Simulation summary

amorphous Ga39Sn39Zn22 oxide / r²SCAN with HSE06's shift (remark: a learned potential made the glass) / n(633 nm) 2.007
a-Si48N23H29 (density 2.464 g/cm³) / r²SCAN with HSE06's shift (remark: a learned potential made the glass; this method failed a lab check: refractive index) / n(633 nm) 2.875
amorphous 60In2O3·40Ga2O3 / r²SCAN with HSE06's shift (remark: a learned potential made the glass) / n(633 nm) 2.058
a-Si52C26N22 (density 2.328 g/cm³) / r²SCAN with HSE06's shift (remark: a learned potential made the glass; this method failed a lab check: refractive index) / n(633 nm) 2.582
amorphous 47.1In2O3-27.9HfO2-25SiO2 (mol%) / r²SCAN with HSE06's shift (remark: a learned potential made the glass) / n(633 nm) 1.983
amorphous 45.9In2O3-32.1Ga2O3-16.5ZnO-5.5Al2O3 (mol%) / r²SCAN with HSE06's shift (remark: a learned potential made the glass) / n(633 nm) 2.000
amorphous 62.8In2O3·14.2Ga2O3·23ZnO / r²SCAN with HSE06's shift (remark: a learned potential made the glass) / n(633 nm) 2.119
amorphous Si36N35C29 at 2.756 g/cm³ / r²SCAN with HSE06's shift (remark: a learned potential made the glass; this method failed a lab check: refractive index) / n(633 nm) 2.440